Simulation summary

Within r2SCAN+D3(BJ), a neutral Sr vacancy (site 2 of 2) in SrAs (P-6m2) (32-atom cell, As-rich) is found to have a defect formation energy of 2.30 eV.
Neutral V_Mg in tetragonal cesium rubidium magnesium antimonide CsRbMg2Sb2 (P4mm) (relative to the pure elements, supercell of 24 atoms) was studied in r2SCAN meta-GGA (remark: doubtful), where its defect formation energy equals 2.69 eV.
Within DFT-LDA, neutral V_Ca in monoclinic calcium tin bromide CaSnBr4 (C2/m) (relative to the pure elements, supercell of 36 atoms) is found to have a defect formation energy of 6.70 eV.
Within r2SCAN meta-GGA, neutral V_In (site 3 of 4) in tetragonal intermetallic MgIn9Ga2 (P4/mmm) (relative to the pure elements, supercell of 24 atoms) (remark: doubtful: it includes the strain energy of another functional's geometry) is found to have a defect formation energy of 0.34 eV.
Neutral N_i in tetragonal lanthanum silver antimonide La5Ag2Sb (I4/mcm) (relative to the pure elements, supercell of 32 atoms) was studied in r2SCAN+SOC (remark: doubtful: it includes the strain energy of another functional's geometry), where its defect formation energy equals -2.95 eV.
Within PET-OMat-S (machine-learned potential), a neutral vanadium-on-Cu antisite defect in tetragonal intermetallic VCuGa2 (P4/mmm) (relative to the pure elements, supercell of 32 atoms) is found to have a defect formation energy of 0.63 eV.
Neutral V_O (site 3 of 3) in keatite (SiO2) (supercell of 36 atoms, under oxygen-rich conditions) was studied in r2SCAN+D3(BJ)-ATM, where its defect formation energy equals 5.60 eV.
Neutral Nb_Ru (next to 1 Nb, 3 Ta and 4 Ti) in trigonal intermetallic Ti3Ta2NbRu6 (P-3m1) (relative to the pure elements, supercell of 36 atoms) was studied in HSE06 hybrid DFT (remark: doubtful: it includes the strain energy of another functional's geometry), where its defect formation energy equals -0.17 eV.